Calculations on GaInB2As3Sb [#8] with OFR2 (remark: doubtful: it includes the strain energy of another functional's geometry) yield a formation energy referenced to the Cm phases of In2B2As3Sb and Ga2B2As3Sb of -6.066 meV/atom.